Calculated properties

Q: What does GFN1-xTB (tight binding) give for β-tin Si in I41/amd?
A: The lowest optical phonon at the zone centre (negative if imaginary) is 129.4 cm⁻¹.